DFT results

We ran transition-state theory on rev-vdW-DF2//r²SCAN+rVV10 on the reaction SiH4(g) → SiH3* + H* (dissociative adsorption) at two top atoms that surface each other across a trough (bare Si and bare Si) on Si(110) surface with all other surface sites capped by H (A = 1.25 nm² per surface cell) (remark: r2SCAN+rVV10 missed its lab check on barriers; a barrierless path may exist) and found that its log10 of the reaction rate per free site in s⁻¹ from the gas at 1 Torr and 400 °C is 4.4, its log10 of the reaction rate per free site in s⁻¹ from the gas at 1 Torr and 600 °C is 4.3, its log10 of the reaction rate per free site in s⁻¹ from the gas at 1 Torr and 800 °C is 4.3 and its log10 of the reaction rate per free site in s⁻¹ from the gas at 1 Torr and 1000 °C is 4.3.
When N adsorbed on Mo(111) (N coverage 1.9 atoms/nm², lowest-energy site) is calculated with r²SCAN+rVV10 on rescaled rev-vdW-DF2 geometries (remark: the same calculation in rev-vdW-DF2 missed its lab check on pure metals), the N chemisorption energy (gas ref. NH₃ − 3/2 H₂, exothermic negative) is -0.62 eV.